compound  symmetry  method  result
LiPaPt6  P4/mmm  r2SCAN meta-GGA  average Li Bader charge 0.88 e; average Pa Bader charge 1.94 e; average Pt Bader charge -0.47 e
Y4Rh2Zn5  P2/m  r2SCAN meta-GGA  average Y Bader charge 1.58 e; average Rh Bader charge -1.57 e; average Zn Bader charge -0.64 e
Fe5Zn2Ga  I4/mmm  r2SCAN meta-GGA  average Fe Bader charge 0.06 e; average Zn Bader charge -0.10 e; average Ga Bader charge -0.10 e
LaFe2GeSi  I4mm  r2SCAN meta-GGA  average La Bader charge 1.48 e; average Fe Bader charge 0.14 e; average Ge Bader charge -0.97 e; average Si Bader charge -0.79 e
FrIrF6  C2/m  r2SCAN meta-GGA  average Fr Bader charge 0.98 e; average Ir Bader charge 2.50 e; average F Bader charge -0.58 e
Nb4Rh  Fmmm  r2SCAN meta-GGA  average Nb Bader charge 0.23 e; average Rh Bader charge -0.90 e
La2PtCuZn4  Amm2  r2SCAN meta-GGA  average La Bader charge 1.40 e; average Pt Bader charge -1.42 e; average Cu Bader charge -0.66 e; average Zn Bader charge -0.18 e
La2Pd4Sn3Sb  P-4m2  r2SCAN meta-GGA  average La Bader charge 1.61 e; average Pd Bader charge -0.88 e; average Sn Bader charge 0.13 e; average Sb Bader charge -0.10 e
ZrRuRhIn  F-43m  r2SCAN meta-GGA  average Zr Bader charge 1.66 e; average Ru Bader charge -0.98 e; average Rh Bader charge -1.07 e; average In Bader charge 0.38 e
Ba2MgPt2Sn3  Cm  r2SCAN meta-GGA  average Ba Bader charge 1.22 e; average Mg Bader charge 1.39 e; average Pt Bader charge -1.77 e; average Sn Bader charge -0.10 e
Hf3Zn3N  Fd-3m  r2SCAN meta-GGA  average Hf Bader charge 1.36 e; average Zn Bader charge -0.70 e; average N Bader charge -2.01 e
C3H14FInN2O6P2  P-1  r2SCAN+rVV10  average F Bader charge -0.79 e
Mg2Ni2AgZn5  P4/mbm  r2SCAN meta-GGA  average Mg Bader charge 1.57 e; average Ni Bader charge -0.96 e; average Ag Bader charge -0.40 e; average Zn Bader charge -0.17 e
C10H10N2O4  P-1  r2SCAN+rVV10  average C Bader charge 0.61 e; average H Bader charge 0.11 e; average O Bader charge -1.17 e; average N Bader charge -1.27 e
Sr5Se7  P-1  r2SCAN+rVV10  average Sr Bader charge 1.51 e; average Se Bader charge -1.08 e
2H-AgInO2  P63/mmc  r2SCAN meta-GGA  average Ag Bader charge 0.51 e; average In Bader charge 1.95 e; average O Bader charge -1.23 e
Ca2Sc2Sb2O  I4/mmm  r2SCAN meta-GGA  average Ca Bader charge 1.39 e; average Sc Bader charge 1.46 e; average Sb Bader charge -2.08 e; average O Bader charge -1.53 e
Ca11Si4O18S  I4/mmm  r2SCAN meta-GGA  average Ca Bader charge 1.60 e; average Si Bader charge 3.30 e; average O Bader charge -1.63 e; average S Bader charge -1.52 e
scandium aluminate perovskite  Pnma  r2SCAN meta-GGA  average Sc Bader charge 2.10 e; average Al Bader charge 2.59 e; average O Bader charge -1.56 e
HfZnGa  P-6m2  r2SCAN meta-GGA  average Hf Bader charge 1.32 e; average Zn Bader charge -0.56 e; average Ga Bader charge -0.76 e
TaAl28  I-43m  r2SCAN meta-GGA  average Ta Bader charge -0.02 e; average Al Bader charge 0.00 e
Zr2BiSb  P63/mmc  r2SCAN+rVV10  average Zr Bader charge 1.42 e; average Bi Bader charge -1.24 e; average Sb Bader charge -1.60 e
TcAl4  Cm  r2SCAN meta-GGA  average Tc Bader charge -4.46 e; average Al Bader charge 1.11 e
RbNaZn2Sb2  P-3m1  r2SCAN+rVV10  average Rb Bader charge 0.75 e; average Na Bader charge 0.84 e; average Zn Bader charge 0.17 e; average Sb Bader charge -0.96 e
ordered Sr1.5Ca0.5Pt  C2/m  r2SCAN meta-GGA  average Sr Bader charge 1.11 e; average Ca Bader charge 1.29 e; average Pt Bader charge -2.30 e
Mn3Pd3Pt2  Cmmm  r2SCAN meta-GGA  average Mn Bader charge 0.94 e; average Pd Bader charge -0.38 e; average Pt Bader charge -0.85 e
perovskite Mn2FeSbO6  -  r2SCAN+U  average Mn Bader charge 1.54 e; average Fe Bader charge 1.96 e; average Sb Bader charge 3.04 e; average O Bader charge -1.35 e
Cu6NbVSe8  P-42m  r2SCAN meta-GGA  average Cu Bader charge 0.37 e; average Nb Bader charge 1.54 e; average V Bader charge 1.36 e; average Se Bader charge -0.64 e
Mg3Fe2O5  P-1  r2SCAN+U  average Mg Bader charge 1.75 e; average Fe Bader charge 1.40 e; average O Bader charge -1.61 e
ZrNi15Ge4  P4/mmm  r2SCAN meta-GGA  average Zr Bader charge 1.55 e; average Ni Bader charge -0.16 e; average Ge Bader charge 0.21 e
C18H38N4O8  P-1  r2SCAN+rVV10  average C Bader charge 0.43 e; average H Bader charge 0.20 e; average O Bader charge -1.28 e; average N Bader charge -1.26 e
Sc8MgHf2  C2/m  r2SCAN meta-GGA  average Sc Bader charge 0.73 e; average Mg Bader charge -0.92 e; average Hf Bader charge -2.47 e